We ran r2SCAN meta-GGA on CdSnAsP [I212121] and found that its bulk modulus is 60 GPa.
When Zr4Co7Ge6 [Im-3m] is calculated with r2SCAN meta-GGA, the energy of formation is -0.5 eV/atom.
When rhombohedral SrBi2Te4 [R-3m, no. 166] is calculated with rev-vdW-DF2, the volume is 36 Å³/atom.
When monoclinic YCBr [C2/m, no. 12] is calculated with r2SCAN, from the optical spectrum, the plasma energy of the free electrons is 3.76 eV.
We ran r2SCAN+U on cobalt ludwigite (Co3O2(BO3)) and found that its net moment is 0.3 μB/atom.
We ran r2SCAN meta-GGA on tetragonal GdMgSn [I4/mmm, no. 139] and found that its volume is 26 Å³/atom.
We ran r2SCAN meta-GGA on the (100) surface of Pb2Ti3O8 [C2/m] and found that its surface energy is 0.1 J/m2.
We ran r2SCAN meta-GGA on Sc6TeO12 [R-3] and found that its density is 4.54 g/cm³, its energy above competing phases is -23 meV/atom and its cohesive energy is 6.51 eV/atom.